| Crystal | Space group | Functional | Remark | Energy of mixing from Sr2MoCrO6 and Sr2WCrO6 in the P4/mmm structure [meV/atom] |
|---|---|---|---|---|
| tetragonal ordered Sr₂Mo₀.₅W₀.₅CrO₆ | I4/mmm, #139 | GGA-PBE | not the ground state; doubtful: it includes the strain energy of another functional's geometry | -4.866 |